Calculated properties

Pd2InO4 [C2/c]; DFT (r2SCAN); a-axis lattice constant 7.973 Å; b-axis lattice constant 9.982 Å; cell length c 5.636 Å
tetragonal zinc tantalate [P42/mnm, No. 136], Ru_Ta center, substituted fraction x = 1/8; DFT (r2SCAN); a-axis lattice constant 4.725 Å; cell length c 9.168 Å; mean dopant-site bond length (CN = 6) 1.955 Å; volume change per atom -0.825 %
tetragonal Bi2Sc2K2Se [I4/mmm, No. 139], Cl_Se center, substituted fraction x = 1/5; DFT (r2SCAN); a-axis lattice constant 5.066 Å; cell length c 18.03 Å; mean dopant-site bond length (CN = 4) 2.534 Å; volume change per atom -0.723 %
cubic Cu3MoSe4 [P-43m, No. 215]; DFT (r2SCAN); a-axis lattice constant 5.606 Å
hexagonal In3Au2Pd3 [P63/mcm, No. 193], Hg_Au center, substituted fraction x = 1/8; DFT (r2SCAN); a-axis lattice constant 7.968 Å; cell length c 5.510 Å; volume change per atom 0.480 %
cubic Fe5Hf [F-43m, No. 216]; DFT (r2SCAN); a-axis lattice constant 6.838 Å
monoclinic Al2Ca3P4 [C2/c, No. 15], As_P center (6-fold site), substituted fraction x = 1/16; DFT (r2SCAN); a-axis lattice constant 12.64 Å; b-axis lattice constant 9.840 Å; cell length c 6.477 Å; mean dopant-site bond length (CN = 2) 2.431 Å; volume change per atom 0.592 %
trigonal AlGa2N2P [P3m1, No. 156]; DFT (r2SCAN); a-axis lattice constant 3.364 Å; cell length c 8.450 Å